Computed values

When europium(III) oxyiodide (EuOI) (P4/nmm) is calculated with r2SCAN+rVV10, the bulk elastic modulus is 33 GPa.